When Ti₂TaRu₃ in Cmmm, #65 is calculated with PET-OMat-S (machine-learned potential), the cell volume per atom is 15 A^3/atom. We ran LAK on TaMoC₂ in P4/mmm, #123 and found that its average DOS within approximately ±0.4 eV of the Fermi level is 0.485 states/eV per atom. When the neutral Vac_Al defect in Ga₃AlSe₂S₂ in P3m1, #156 (supercell size: 32 atoms, reference: pure elements) is calculated with r2SCAN+D4 (remark: doubtful: it includes the strain energy of another functional's geometry), the E_form is 3.3 eV. We ran r2SCAN meta-GGA on the Ti₃Zr₂C₂N₃(100) surface in C2/m, #12 (film thickness 4.5 Å) and found that its avg. NN distance rNN is 2.013 angstrom, its separation of the film's two opposite outermost atomic planes is 3.281 angstrom and its shortest interatomic contact is 1.949 angstrom. We ran r2SCAN meta-GGA on GaAl₃PSb₃ in Pm, #6 and found that its unit-cell parameter a is 6.954 angstrom, its b lattice parameter is 4.218 angstrom and its unit-cell parameter c is 7.309 angstrom. When NiPd₃Ti₄ in Cm, #8 is calculated with MACE-MPA-0 (machine-learned potential) (remark: doubtful), the formation enthalpy is -0.5 eV/atom. We ran r2SCAN-L on the (11-20) surface of IrAg2CuAl4 in P3m1 (10.5 Å film) (remark: doubtful: the cells may differ in a second way, such as a distortion that only some of them made, so their differences needn't come from the stated change) and found that its work function φ is 4.5 eV. We ran DFT (PBEsol) on the La_Mo defect in delta1-molybdenum mononitride (doped with 12.5% lanthanum) and found that its average DOS within approximately ±0.4 eV of the Fermi level is 0.469 states/eV per atom. We ran r2SCAN meta-GGA on the Bi_Sb defect in Ca₂Sb₂O₇ (calcium pyroantimonate) in Fd3̄m, #227 (on 1 of 8 sublattice sites) (remark: doubtful) and found that its energy of substitution is 2.8 eV. When YCuSe2 in P3m1 is calculated with AM05 (remark: doubtful: it includes the strain energy of another functional's geometry), the formation enthalpy is -1.2 eV/atom. We ran PET-OMat-S (machine-learned potential) on Mg₄HfZr₃Rh₄Ga₄ in P4̄3m, #215 and found that its bulk modulus is 114 GPa. We ran r2SCAN meta-GGA on Y₂VAsO₈ in I4̄, #82 and found that its Hill-averaged shear modulus GH is 69.68 GPa, its aggregate Young's modulus Y (VRH) is 182.2 GPa, its mixing energy relative to YVO₄ and YAsO₄ in the I41/a structure is -1.782 meV atom⁻¹, its Hill-averaged Poisson ratio is 0.307, its longitudinal sound velocity vl (polycrystalline) is 7.024 km/s and its transverse elastic wave velocity in the polycrystal is 3.703 km/s. We ran PET-MAD-S 1.6 (machine-learned potential) on a neutral Zr-on-Nb antisite in Zr4NbN4 in I4/m (36-atom cell, from the pure elements) and found that its E_form is -1.0 eV. When the (010) surface of KHfO3 in C2/c (11.4 Å film) is calculated with DFT (PBEsol), the ionization energy is 2.4 eV. We ran PBEsol+D3 on the Se_Cl defect in N₅S₅Cl in C2/c, #15 (on 1 of 4 sublattice sites) (remark: doubtful: it includes the strain energy of another functional's geometry) and found that its energy of substitution is 2.5 eV. When SrCa₄Bi₂O₂ in Pmm2, #25 is calculated with DFT (PBEsol), the bulk modulus is 52 GPa. When the (10-10) surface of V3Cr3Ge2 in R32 (9.4 Å film) is calculated with DFT (PBEsol), the average DOS within approximately ±0.2 eV of the Fermi level is 0.949 states/eV per atom. We ran DFT (PBEsol) on D022 niobium trialuminide and found that its average DOS within approximately ±0.4 eV of the Fermi level is 0.171 states/eV per atom. We ran DFT (PBEsol) on Hf₈Co₄Sn₃Sb in Cm, #8 and found that its formation enthalpy is -0.4 eV/atom. We ran r2SCAN meta-GGA on the (110) surface of Fe5PtPd4 in P4/mmm (7.6 Å film) and found that its magnetic moment per atom is 1.8 μB/atom. We ran DFT (PBEsol) on Fe5W3B8 in C2 and found that its average DOS within approximately ±0.4 eV of the Fermi level is 0.635 states/eV per atom, its spin polarisation near the Fermi level is -26.78 %, its maximum site-projected spin moment is 1.569 Bohr magnetons and its mixing energy relative to WB and FeB in the I41/amd structure is 76.78 meV atom⁻¹. When the Te_Se defect (site 2 of 3) in BaSrGeSe₄ in P2₁/m, #11 (on 1 of 16 sublattice sites) is calculated with HSE06 hybrid DFT, the computed widest gap in the density of states around EF is 2.418 eV and the computed electronic gap between occupied and empty levels is 2.418 eV. When the Ag₅Al(101̄0) surface in P6̄2m, #189 (film thickness 8.6 Å) is calculated with HSE06 hybrid DFT (remark: doubtful: it includes the strain energy of another functional's geometry), the surface energy γ is 0.9 J/m^2. When Ti₂Co₃Cu₃ in Fmmm, #69 is calculated with MACE-MPA-0 (machine-learned potential), the bulk modulus is 174 GPa.